Simulation summary

monoclinic Pt3Se4Te2 [C2/m], (010) surface plane, 3.9 Å thick layer by LDA (remark: doubtful: it includes the strain energy of another functional's geometry) => γ_surf 0.6 J/m^2
monoclinic CdHg4ZnSe6 [Cm], (010) surface plane, 6.4 Å thick layer by r²SCAN (remark: doubtful: it includes the strain energy of another functional's geometry) => γ_surf 0.2 J/m^2
rutile VO2 [P42/mnm], (100) surface, 9.1 Å film by r²SCAN (remark: doubtful: it includes the strain energy of another functional's geometry) => γ_surf 0.7 J/m^2
orthorhombic Co2P, (001) surface plane, 13.1 Å thick layer by PET-OMat-S (machine-learned potential) => γ_surf 1.8 J/m^2
Ti4HgPbC2 [P-6m2], (11-20) surface, 6.3 Å film by r²SCAN (remark: doubtful: it includes the strain energy of another functional's geometry) => γ_surf 2.1 J/m^2
ZrTi2N3 [P-3m1], (10-10) surface, 10.6 Å film by GGA-PBEsol => γ_surf 2.9 J/m^2
orthorhombic Ba2PtH6 [Cmce], (110) surface plane, 10.9 Å thick layer by GGA-PBE (remark: doubtful: it includes the strain energy of another functional's geometry) => γ_surf 0.5 J/m^2
hexagonal close-packed Rh, (0001) surface plane, 6.5 Å thick layer by LDA (remark: doubtful: it includes the strain energy of another functional's geometry) => γ_surf 2.6 J/m^2
orthorhombic BaSrCuO3 [Imm2], (010) surface plane, 6.0 Å thick layer by LDA (remark: doubtful: it includes the strain energy of another functional's geometry) => γ_surf 1.3 J/m^2
α-quartz SiO2, (0001) surface plane, 9.1 Å thick layer by PBE+D3 (remark: doubtful: it includes the strain energy of another functional's geometry) => γ_surf 2.4 J/m^2 [lab value: SiO2 (quartz, P3121): mean surface energy = 0.78 J/m² (powder)]
tetragonal Li3In [I4/mmm], (100) surface plane, 4.2 Å thick layer by PET-OMAD-S (machine-learned potential) => γ_surf 0.6 J/m^2
orthorhombic ordered Sn0.5Ge0.5O2 [Cmmm], (010) surface plane, 9.8 Å thick layer by PBE+D3(BJ) (remark: doubtful: it includes the strain energy of another functional's geometry) => γ_surf 1.3 J/m^2
antifluorite Mg2Ge [Fm-3m], (311) surface, 17.3 Å film by PBEsol+D3(BJ) => γ_surf 1.5 J/m^2
zinc-blende AlAs, (110) surface plane, 18.1 Å thick layer by PBE+D3 (remark: doubtful: it includes the strain energy of another functional's geometry) => γ_surf 0.9 J/m^2
orthorhombic ordered Hf0.5Ti0.5Si2 [Amm2], (010) surface plane, 7.2 Å thick layer by LDA (remark: doubtful: it includes the strain energy of another functional's geometry) => γ_surf 2.4 J/m^2
B20 NiSi [P213], (001) surface plane, 9.0 Å thick layer by PET-MAD-S 1.6 (machine-learned potential) => γ_surf 0.9 J/m^2
tetragonal IrNiCuAl3 [P4mm], (110) surface plane, 6.3 Å thick layer by BLYP (remark: doubtful: it includes the strain energy of another functional's geometry) => γ_surf 1.0 J/m^2
rhombohedral Ga2S3 [R-3c], (11-20) surface plane, 12.4 Å thick layer by GGA-PBE => γ_surf 0.1 J/m^2
tetragonal Ga2AlBi3 [I-4m2], (100) surface plane, 6.7 Å thick layer by MACE-MPA-0 (machine-learned potential) => γ_surf 0.3 J/m^2
wurtzite ZnTe [P63mc], (10-10) surface, 7.5 Å film by PET-OMAD-S (machine-learned potential) => γ_surf 0.3 J/m^2 [lab value: ZnTe (F-43m): surface energy = 0.56 J/m² ((110) face, fracture energy, fracture experiments)]
hexagonal YGa2 [P6/mmm], (11-20) surface plane, 4.2 Å thick layer by GGA-PBE => γ_surf 1.2 J/m^2
orthorhombic HfTa2NbO8 [Imm2], (010) surface plane, 10.5 Å thick layer by r²SCAN (remark: doubtful: it includes the strain energy of another functional's geometry) => γ_surf 1.0 J/m^2
trigonal CoCuGa3 [P3m1], (11-20) surface plane, 8.2 Å thick layer by GGA-PBE => γ_surf 1.1 J/m^2
orthorhombic ordered WSi1.5Ge0.5 [Amm2], (010) surface plane, 9.2 Å thick layer by MACE-MPA-0 (machine-learned potential) => γ_surf 1.7 J/m^2